Relaxed structures from a DFT study of As on Ga's site at the perfect screw dislocation in GaAs (F-43m)

They can include metastable forms and reference structures, such as a clean host or a free molecule. Learned potentials proposed many of the starting structures, and made any amorphous part.

The defect in the dipole's cell (As289Ga287), relaxed in r2SCAN:
576
Lattice="21.2493 -19.6576 2.0034 20.655 19.6576 -2.0062 0 0 16.0337" pbc="T T T"
Ga 30.094 10.243 -0.95
Ga 13.839 6.889 -0.674
As 13.842 9.342 -0.747
As 27.767 9.47 -0.732
Ga 16.156 10.175 -0.596
Ga 23.122 10.261 -0.556
As 16.155 12.63 -0.569
Ga 25.429 13.561 -0.586
As 18.51 6.12 -0.498
As 25.455 6.183 -0.537
Ga 20.819 6.963 -0.475
As 20.809 9.418 -0.524
As 23.114 12.718 -0.505
Ga 18.463 13.474 -0.479
Ga 18.539 3.668 -0.352
As 18.442 15.927 -0.344
Ga 20.741 16.782 -0.308
As 20.668 19.231 -0.053
Ga 40.733 0.398 0.004
Ga 5.793 0.485 0.105
Ga 30.011 0.564 0.348
Ga 35.937 3.627 0.326
As 25.701 -3.652 0.392
Ga 14.122 -2.957 0.384
As 5.692 2.924 0.377
Ga 28.015 -2.801 0.477
As 33.557 2.804 0.513
Ga 8.006 3.698 0.616
As 11.853 -3.883 0.695
As 8.01 6.164 0.731
As 30.402 -6.941 0.836
Ga 11.808 -6.298 0.778
Ga 31.225 7.036 1.038
As 10.335 9.403 0.982
As 31.268 9.472 1.031
As 9.455 -6.962 1.131
Ga 10.33 6.942 1.063
Ga 32.709 -6.133 1.187
Ga 12.665 10.179 1.205
As 32.688 -3.643 1.272
As 12.73 2.783 1.331
As 28.894 6.287 1.287
Ga 26.608 10.287 1.316
As 15.018 6.089 1.377
As 17.326 9.372 1.424
As 24.291 9.456 1.437
As 26.612 12.747 1.374
Ga 14.974 13.466 1.406
Ga 35.015 -2.885 1.534
Ga 7.043 -2.765 1.526
Ga 15.033 3.632 1.525
Ga 28.819 3.873 1.456
As 21.986 6.154 1.541
Ga 17.333 6.918 1.481
Ga 24.295 7.001 1.475
Ga 19.637 10.215 1.48
As 19.628 12.669 1.519
Ga 21.937 13.513 1.522
As 4.742 -3.637 1.581
As 26.58 2.907 1.643
As 10.716 -0.569 1.66
As 19.707 2.848 1.692
Ga 22.006 3.699 1.685
As 21.905 15.965 1.668
As 34.859 -0.42 1.812
Ga 12.949 0.368 1.92
Ga 26.599 0.434 1.927
As 17.503 -0.455 2.029
As 24.333 -0.4 1.998
Ga 2.288 0.438 1.99
Ga 19.795 0.401 1.978
Ga 37.205 0.382 1.958
As 6.965 -0.33 2.087
As 20.014 -16.81 2.27
Ga 22.314 -15.953 2.295
As 22.193 -3.695 2.292
Ga 17.57 -2.906 2.278
Ga 24.494 -2.84 2.332
As 37.119 2.823 2.306
As 22.285 -13.5 2.438
As 19.92 -6.99 2.443
Ga 22.23 -6.147 2.447
As 15.269 -3.753 2.406
Ga 4.538 3.732 2.398
Ga 17.634 -12.744 2.482
Ga 24.595 -12.661 2.513
As 17.617 -10.286 2.541
As 24.592 -10.203 2.545
Ga 19.931 -9.446 2.489
Ga 15.279 -6.207 2.541
As 15.313 -13.579 2.598
As 26.909 -6.904 2.606
As 29.263 -3.624 2.614
Ga 10.612 -2.914 2.615
Ga 26.905 -9.36 2.679
As 9.182 3.014 2.717
Ga 32.414 3.681 2.738
Ga 12.961 -9.474 2.77
As 12.968 -7.025 2.779
Ga 29.24 -6.096 2.784
Ga 30.018 0.613 2.95
As 32.461 6.134 2.899
Ga 9.081 0.61 3.064
As 11.524 6.109 3.136
Ga 30.091 10.284 3.087
As 33.915 -7.025 3.186
Ga 8.285 -6.093 3.201
Ga 11.529 3.642 3.229
Ga 31.562 -2.911 3.348
As 30.094 3.018 3.324
Ga 13.841 6.919 3.336
Ga 27.75 7.042 3.337
As 13.831 9.38 3.262
As 27.766 9.492 3.307
As 8.314 -3.624 3.365
Ga 16.151 10.19 3.402
As 16.145 12.646 3.42
Ga 25.424 13.552 3.418
As 36.21 -3.729 3.521
As 18.503 6.11 3.512
As 25.447 6.196 3.485
Ga 20.813 6.956 3.535
As 20.806 9.412 3.485
Ga 23.118 10.254 3.456
As 23.112 12.709 3.503
Ga 18.456 13.484 3.524
Ga 3.549 -2.834 3.642
As 16.219 2.809 3.591
Ga 25.441 3.741 3.629
Ga 38.518 -2.899 3.667
As 23.154 2.886 3.722
Ga 18.529 3.655 3.661
As 18.431 15.939 3.655
Ga 20.733 16.79 3.699
As 38.452 -0.446 3.901
As 27.902 -0.335 3.904
As 3.396 -0.395 3.975
As 20.956 -0.427 4.008
Ga 16.266 0.37 3.973
Ga 23.232 0.436 3.986
Ga 33.895 0.381 3.997
Ga 40.748 0.403 3.971
As 20.649 19.239 3.959
As 13.938 -0.483 4.072
Ga 5.661 0.44 4.066
As 23.486 -16.772 4.273
Ga 18.797 -16 4.284
As 18.735 -3.729 4.297
Ga 21.035 -2.876 4.269
As 31.672 -0.57 4.313
Ga 18.76 -6.183 4.442
As 25.689 -3.64 4.397
Ga 14.079 -2.927 4.392
As 5.72 2.908 4.382
Ga 35.975 3.631 4.405
As 18.798 -13.545 4.466
As 25.762 -13.473 4.524
Ga 21.112 -12.7 4.451
As 21.102 -10.243 4.495
Ga 23.417 -9.401 4.533
As 16.451 -7.023 4.53
As 23.408 -6.943 4.476
Ga 27.993 -2.773 4.457
Ga 16.456 -9.477 4.565
Ga 25.724 -6.1 4.566
As 33.668 2.791 4.592
Ga 14.138 -12.756 4.653
Ga 28.075 -12.653 4.697
As 14.142 -10.307 4.72
As 28.075 -10.201 4.705
As 11.745 -3.66 4.683
Ga 8.004 3.834 4.674
Ga 11.758 -6.144 4.783
As 7.989 6.256 4.754
Ga 30.401 -9.422 4.934
As 30.41 -6.967 4.85
Ga 31.267 6.954 4.972
As 10.338 9.412 4.992
As 31.28 9.413 5.016
Ga 10.334 6.955 5.069
As 9.443 -6.919 5.162
Ga 32.763 -6.297 5.191
Ga 12.664 10.182 5.249
As 32.805 -3.882 5.264
As 28.947 6.173 5.282
Ga 26.592 10.304 5.333
As 12.722 2.734 5.37
Ga 28.94 3.708 5.425
As 15.011 6.074 5.381
As 17.32 9.376 5.425
As 26.594 12.753 5.393
Ga 14.987 13.43 5.426
Ga 7.061 -2.808 5.504
Ga 15.029 3.609 5.541
Ga 17.326 6.917 5.488
Ga 24.285 6.999 5.495
As 24.284 9.455 5.452
Ga 19.634 10.217 5.485
As 19.627 12.675 5.522
Ga 21.939 13.52 5.527
As 4.747 -3.653 5.583
Ga 35.076 -2.952 5.553
As 26.629 2.924 5.628
As 21.978 6.157 5.554
Ga 9.044 0.556 5.67
As 19.702 2.848 5.704
Ga 22 3.704 5.703
As 21.912 15.976 5.669
As 35.145 -0.501 5.868
Ga 26.737 0.482 5.89
As 17.498 -0.463 5.978
As 6.836 -0.387 6.019
As 24.434 -0.382 6.003
Ga 2.287 0.439 6.029
Ga 19.779 0.399 5.958
Ga 37.388 0.375 5.975
Ga 12.853 0.328 6.136
As 19.994 -16.807 6.253
Ga 22.302 -15.96 6.286
As 22.208 -3.684 6.308
Ga 17.56 -2.911 6.273
Ga 24.511 -2.826 6.349
As 37.2 2.81 6.331
As 22.285 -13.506 6.443
As 15.261 -3.763 6.387
Ga 4.54 3.73 6.371
Ga 17.627 -12.735 6.498
Ga 24.597 -12.664 6.522
Ga 19.935 -9.44 6.502
As 19.926 -6.983 6.457
Ga 15.276 -6.216 6.537
Ga 22.238 -6.139 6.459
As 15.313 -13.57 6.612
As 17.621 -10.279 6.556
As 24.587 -10.21 6.552
As 26.898 -6.929 6.608
As 29.225 -3.653 6.592
As 9.173 2.87 6.65
Ga 12.956 -9.481 6.746
Ga 26.906 -9.387 6.68
As 12.958 -7.027 6.728
Ga 29.219 -6.112 6.781
Ga 10.61 -3.014 6.83
Ga 32.441 3.638 6.778
As 31.655 -0.59 6.901
As 32.46 6.103 6.895
As 10.698 -0.589 7.085
As 11.507 6.101 7.139
Ga 30.103 10.232 7.081
Ga 8.261 -6.095 7.234
Ga 31.567 -3.017 7.154
Ga 11.481 3.64 7.205
As 33.914 -7.025 7.259
Ga 13.838 6.889 7.343
Ga 27.769 7.023 7.297
As 13.841 9.342 7.27
As 27.771 9.47 7.291
As 8.27 -3.641 7.412
As 30.133 2.886 7.388
Ga 16.155 10.175 7.417
As 16.154 12.628 7.442
Ga 25.424 13.566 7.437
As 18.506 6.124 7.521
As 25.463 6.182 7.486
Ga 20.815 6.967 7.547
As 20.805 9.422 7.496
Ga 23.117 10.266 7.466
As 23.109 12.722 7.516
Ga 18.461 13.473 7.536
As 36.234 -3.783 7.55
Ga 3.561 -2.824 7.645
As 16.238 2.815 7.609
Ga 25.488 3.727 7.647
Ga 38.527 -2.917 7.689
As 23.18 2.888 7.721
Ga 18.534 3.671 7.671
As 18.442 15.926 7.672
Ga 20.741 16.783 7.708
Ga 33.828 0.321 7.802
As 38.48 -0.471 7.963
As 3.49 -0.38 7.99
As 20.935 -0.421 8.002
As 27.793 -0.387 7.982
Ga 16.428 0.379 7.977
Ga 23.231 0.437 7.96
Ga 40.756 0.397 8.006
As 20.67 19.232 7.963
As 14.187 -0.507 8.061
Ga 5.793 0.484 8.121
As 23.486 -16.768 8.268
Ga 18.843 -15.991 8.302
As 18.722 -3.722 8.302
Ga 21.024 -2.87 8.272
Ga 30.003 0.562 8.33
Ga 18.751 -6.178 8.45
As 25.7 -3.656 8.408
Ga 14.122 -2.957 8.402
As 5.69 2.924 8.39
Ga 35.996 3.596 8.398
As 18.808 -13.54 8.473
As 25.765 -13.472 8.534
Ga 21.118 -12.698 8.457
As 21.107 -10.243 8.504
Ga 23.42 -9.403 8.542
As 16.439 -7.017 8.541
As 23.41 -6.948 8.486
Ga 28.015 -2.81 8.493
Ga 16.446 -9.474 8.576
Ga 25.724 -6.111 8.573
As 33.696 2.713 8.589
Ga 8.005 3.697 8.631
Ga 14.13 -12.751 8.664
Ga 28.072 -12.632 8.74
As 14.124 -10.287 8.729
As 28.075 -10.183 8.73
As 11.852 -3.883 8.714
As 8.009 6.162 8.748
Ga 11.809 -6.299 8.799
Ga 30.408 -9.413 8.946
As 30.402 -6.95 8.853
Ga 31.297 6.934 8.987
As 10.333 9.401 9
As 31.295 9.399 9.03
Ga 10.329 6.94 9.08
As 9.458 -6.968 9.155
Ga 32.711 -6.153 9.208
Ga 12.664 10.173 9.226
As 32.705 -3.673 9.294
As 12.726 2.783 9.35
As 28.944 6.252 9.278
Ga 26.611 10.283 9.333
Ga 28.983 3.831 9.388
As 15.015 6.09 9.395
As 17.321 9.377 9.443
As 26.612 12.745 9.392
Ga 14.983 13.438 9.433
Ga 35.057 -2.979 9.539
Ga 7.039 -2.763 9.549
Ga 15.028 3.633 9.544
Ga 17.329 6.922 9.499
Ga 24.3 7 9.493
As 24.292 9.456 9.454
Ga 19.632 10.218 9.498
As 19.622 12.672 9.539
Ga 21.93 13.517 9.542
As 4.737 -3.633 9.603
As 26.684 2.906 9.637
As 21.989 6.156 9.558
As 10.712 -0.569 9.678
As 19.711 2.85 9.71
Ga 22.013 3.7 9.704
As 21.898 15.969 9.689
As 34.961 -0.556 9.803
Ga 12.946 0.368 9.938
Ga 26.62 0.437 9.94
As 17.504 -0.455 10.047
As 24.349 -0.396 10.015
Ga 2.29 0.44 10.007
Ga 19.797 0.402 9.996
Ga 37.263 0.355 9.963
As 6.959 -0.328 10.108
As 20.05 -16.81 10.253
Ga 22.339 -15.951 10.293
As 22.198 -3.692 10.309
Ga 17.57 -2.906 10.296
Ga 24.5 -2.837 10.348
As 37.27 2.799 10.292
As 15.269 -3.755 10.424
Ga 4.539 3.732 10.414
As 22.288 -13.498 10.453
Ga 17.625 -12.75 10.505
Ga 24.597 -12.66 10.529
Ga 19.932 -9.447 10.508
As 19.921 -6.99 10.46
Ga 22.231 -6.145 10.464
As 15.31 -13.595 10.611
As 17.619 -10.29 10.559
As 24.593 -10.202 10.562
As 26.91 -6.904 10.622
Ga 15.279 -6.209 10.559
As 29.27 -3.627 10.626
Ga 10.61 -2.914 10.633
Ga 26.906 -9.359 10.695
As 9.176 3.014 10.735
Ga 12.965 -9.482 10.787
As 12.968 -7.031 10.797
Ga 29.241 -6.096 10.798
Ga 32.572 3.572 10.812
Ga 30.048 0.612 10.931
As 32.492 6.058 10.915
Ga 9.077 0.61 11.083
Ga 30.11 10.242 11.08
As 33.917 -7.034 11.211
Ga 8.286 -6.099 11.22
Ga 11.524 3.641 11.248
As 11.522 6.108 11.154
As 30.183 3.005 11.341
Ga 27.78 7.012 11.328
As 13.829 9.379 11.284
As 27.78 9.467 11.311
As 8.312 -3.628 11.384
Ga 31.573 -2.909 11.357
Ga 13.839 6.918 11.356
Ga 16.15 10.188 11.429
Ga 25.423 13.552 11.433
As 18.501 6.111 11.527
As 25.467 6.187 11.491
Ga 20.812 6.957 11.549
As 20.804 9.413 11.501
Ga 23.117 10.255 11.471
As 16.143 12.642 11.457
As 23.11 12.71 11.519
Ga 18.453 13.482 11.549
As 36.226 -3.771 11.554
As 16.217 2.808 11.607
Ga 25.493 3.732 11.613
Ga 38.523 -2.912 11.692
Ga 3.543 -2.83 11.663
As 23.188 2.887 11.726
Ga 18.526 3.655 11.675
As 18.426 15.936 11.687
Ga 20.726 16.791 11.725
As 38.467 -0.461 11.932
As 27.93 -0.331 11.918
Ga 34.017 0.295 11.914
As 3.389 -0.391 11.998
As 20.963 -0.425 12.023
Ga 16.264 0.37 11.989
Ga 23.241 0.437 11.999
Ga 40.757 0.4 11.994
As 20.64 19.239 11.992
As 13.936 -0.485 12.089
Ga 5.655 0.442 12.087
As 23.488 -16.77 12.286
Ga 18.894 -15.999 12.283
As 18.738 -3.729 12.313
Ga 21.038 -2.874 12.284
As 31.729 -0.562 12.263
Ga 36.087 3.572 12.326
As 25.696 -3.638 12.412
Ga 14.077 -2.93 12.408
As 5.712 2.909 12.404
As 18.809 -13.546 12.482
As 25.763 -13.473 12.54
Ga 21.116 -12.696 12.468
As 21.107 -10.24 12.513
Ga 23.42 -9.398 12.55
As 16.452 -7.026 12.548
As 23.411 -6.941 12.492
Ga 18.761 -6.183 12.459
Ga 28 -2.768 12.467
As 33.903 2.613 12.547
Ga 16.456 -9.482 12.582
Ga 25.726 -6.096 12.582
Ga 14.146 -12.774 12.673
Ga 28.075 -12.653 12.714
As 14.146 -10.32 12.736
As 28.075 -10.201 12.722
As 11.743 -3.665 12.699
Ga 7.999 3.835 12.694
Ga 11.757 -6.15 12.796
As 7.987 6.256 12.772
As 30.408 -6.966 12.868
Ga 30.4 -9.421 12.952
Ga 31.283 6.927 12.977
As 10.337 9.414 13.01
As 31.287 9.394 13.032
Ga 10.333 6.956 13.087
As 9.45 -6.949 13.168
Ga 32.759 -6.295 13.21
As 32.801 -3.88 13.284
As 28.958 6.162 13.297
Ga 12.663 10.185 13.268
Ga 26.598 10.292 13.335
As 12.721 2.733 13.387
Ga 28.953 3.697 13.414
As 15.011 6.072 13.399
As 17.322 9.373 13.447
As 26.597 12.744 13.401
Ga 7.06 -2.808 13.519
Ga 17.326 6.914 13.506
Ga 24.291 6.993 13.497
As 24.288 9.45 13.461
Ga 19.636 10.215 13.503
As 19.629 12.672 13.542
Ga 14.981 13.441 13.462
Ga 21.94 13.519 13.545
As 4.745 -3.653 13.6
Ga 35.082 -2.984 13.579
As 26.638 2.918 13.642
Ga 15.028 3.607 13.558
As 21.982 6.155 13.563
Ga 9.043 0.556 13.688
As 19.707 2.847 13.711
Ga 22.008 3.702 13.701
As 21.913 15.975 13.688
As 35.155 -0.545 13.882
Ga 26.748 0.478 13.898
As 17.498 -0.464 13.992
As 6.834 -0.387 14.037
As 24.441 -0.382 14.018
Ga 19.78 0.398 13.971
Ga 37.382 0.366 14.001
Ga 2.279 0.439 14.056
Ga 12.852 0.328 14.152
As 20.022 -16.81 14.283
Ga 22.319 -15.961 14.312
As 22.21 -3.684 14.324
Ga 17.56 -2.912 14.289
As 37.213 2.808 14.34
As 15.261 -3.765 14.403
Ga 24.514 -2.825 14.363
Ga 4.534 3.731 14.398
As 22.29 -13.505 14.46
Ga 17.623 -12.746 14.516
Ga 24.599 -12.662 14.539
Ga 19.935 -9.442 14.519
As 19.927 -6.985 14.473
Ga 22.239 -6.139 14.475
As 15.321 -13.616 14.62
As 17.623 -10.287 14.572
As 24.59 -10.207 14.569
As 26.9 -6.925 14.625
Ga 15.275 -6.219 14.552
As 29.222 -3.643 14.607
Ga 26.907 -9.383 14.698
As 12.957 -7.031 14.743
As 9.173 2.87 14.667
As 32.199 3.746 14.738
Ga 12.957 -9.486 14.753
Ga 29.219 -6.104 14.798
Ga 10.609 -3.015 14.845
As 31.625 -0.553 14.856
As 32.415 6.219 15.026
As 10.697 -0.59 15.101
Ga 8.264 -6.104 15.235
Ga 31.559 -2.984 15.159
Ga 11.481 3.64 15.222
As 11.508 6.102 15.156
As 33.911 -7.02 15.279
Ga 27.759 7.024 15.304
As 8.271 -3.648 15.42
As 29.968 2.944 15.537
As 36.216 -3.766 15.602
As 16.242 2.814 15.622
Ga 25.465 3.729 15.645
Ga 38.513 -2.912 15.718
Ga 3.561 -2.825 15.662
Ga 33.779 0.367 15.735
As 23.164 2.885 15.728
As 38.453 -0.464 16.005
As 3.49 -0.381 16.009
As 20.932 -0.423 16.016
As 27.794 -0.371 16.007
Ga 16.429 0.378 15.992
Ga 23.227 0.434 15.971
As 14.188 -0.507 16.075
As 23.479 -16.767 16.304
Ga 18.851 -15.997 16.33
As 18.72 -3.725 16.318
Ga 21.023 -2.872 16.287
As 18.813 -13.543 16.489
Ga 21.12 -12.697 16.473
As 21.108 -10.243 16.52
As 23.411 -6.946 16.503
Ga 18.749 -6.181 16.465
As 25.765 -13.471 16.552
Ga 16.442 -9.48 16.588
Ga 23.421 -9.401 16.559
As 16.436 -7.021 16.556
Ga 25.726 -6.107 16.59
Ga 14.15 -12.765 16.676
As 14.114 -10.296 16.74
As 28.076 -10.179 16.747
Ga 28.072 -12.629 16.758
Ga 30.409 -9.407 16.963
